{"compound": "GaAlSb2", "space_group": "P-4m2", "system": "Si on Ga's site, an ordered alloy", "method": "DD-RSH-CAM", "remark": "spin-orbit coupling matters here, and is left out; a less sure level; this method missed its lab check", "transition level above valence band (+1/0) [eV]": 1.01, "transition level below conduction band (+1/0) [eV]": 0.15}
{"compound": "AlN (aluminum nitride)", "system": "pair made of Li on the Al site and Ca on the Al site, ground-state structure at each charge state q", "method": "DD-r²SCAN", "remark": "its two charges lie on unlike sites or axes; not checked against measurements", "transition level above valence band (0/-2) [eV]": 2.00, "pressure coefficient of the transition level's height above the valence band (0/-2) [meV/GPa]": 5, "pressure coefficient of the transition level's depth below the conduction band (0/-2) [meV/GPa]": 39}
{"compound": "AlInP₂", "space_group": "P4̄m2", "system": "Ta interstitial defect", "method": "r²SCAN with HSE06 band edges", "remark": "a lower state may be missing; spin-orbit coupling matters here, and is left out; less sure for a partly filled d or f shell", "transition level above valence band (+2/+1) [eV]": 1.12, "transition level below conduction band (+2/+1) [eV]": 1.15, "transition level above valence band (+1/0) [eV]": 1.70, "transition level below conduction band (+1/0) [eV]": 0.57}
{"compound": "rutile tin dioxide", "space_group": "P4₂/mnm", "system": "Ir on the Sn site, spin state with total moment 1 μB for defect charge +2 and 2 μB for defect charge +1", "method": "HSE06", "transition level above valence band (+2/+1) [eV]": 0.29, "transition level below conduction band (+2/+1) [eV]": 2.57}
{"compound": "beta-Si3N4", "space_group": "P63/m", "system": "Al on Si's site next to O on N's site, on the N site with 3 Si neighbours at a mean 1.73 Å, net spin 1 μB at charge -1 and 0 μB at charge -2", "method": "HSE06", "remark": "one charge is never the lowest (negative U); the pair isn't bound at some charges", "transition level above valence band (-1/-2) [eV]": 4.14, "transition level below conduction band (-1/-2) [eV]": 1.62}
{"compound": "hexagonal La2O3", "space_group": "P-3m1", "system": "N on O's site next to Zr on La's site, in its lowest form at each charge", "method": "r2SCAN", "remark": "its two charges lie on unlike sites or axes; not checked against measurements", "transition level above valence band (+3/0) [eV]": 1.28, "pressure coefficient of the transition level's height above the valence band (+3/0) [meV/GPa]": -18, "pressure coefficient of the transition level's depth below the conduction band (+3/0) [meV/GPa]": 19}
{"compound": "monoclinic hafnium oxide", "system": "Ni interstitial defect, spin state with total moment 0 μB for defect charge 0 and 1 μB for defect charge -1", "method": "DD-r²SCAN", "remark": "one charge is never the lowest (negative U)", "transition level above valence band (0/-1) [eV]": 5.84, "transition level below conduction band (0/-1) [eV]": 0.74}
{"compound": "rutile germanium dioxide", "system": "Hg on the Ge site, ground-state structure at each charge state q", "method": "HSE06", "remark": "not checked against measurements", "transition level above valence band (-1/-2) [eV]": 2.45, "pressure coefficient of the transition level's height above the valence band (-1/-2) [meV/GPa]": 18, "pressure coefficient of the transition level's depth below the conduction band (-1/-2) [meV/GPa]": 35}
{"compound": "nickel interstitial in amorphous MgAl₂O₄", "system": "lowest-energy site per supercell, averaged over supercells", "method": "DD-PBE0 on r²SCAN geometries", "remark": "not checked against measurements; a learned potential made the glass; an electronic state is unsure", "transition level above valence band (+1/0) [eV]": 5.62, "transition level above valence band (0/-1) [eV]": 5.67}
{"compound": "C (carbon)", "space_group": "Fd3̄m", "system": "pair made of interstitial C and Sn at a substitutional site, ground-state structure at each charge state q", "method": "HSE06", "remark": "depends on the cell's size; the spin is unsure", "transition level above valence band (+1/0) [eV]": 1.13, "pressure coefficient of the transition level's height above the valence band (+1/0) [meV/GPa]": 3, "pressure coefficient of the transition level's depth below the conduction band (+1/0) [meV/GPa]": 2}
{"compound": "S₃SeZn₄", "space_group": "P4̄3m", "system": "P on the Se site, ordered phase of the alloy", "method": "r²SCAN with HSE06 band edges + a polaron self-interaction correction", "remark": "may be too deep; the host's gap may be too narrow; this method missed its lab check", "transition level above valence band (0/-1) [eV]": 0.82, "transition level below conduction band (0/-1) [eV]": 2.22}
{"compound": "ZrSiO₄ (zirconium silicate)", "space_group": "I4₁/amd", "system": "Mo on the Si site", "method": "G0W0@r²SCAN + r²SCAN relaxation energies", "remark": "less sure for a partly filled d or f shell; the host's gap may be too narrow; not converged with the cell's size; not checked against measurements", "transition level above valence band (+2/+1) [eV]": 3.17}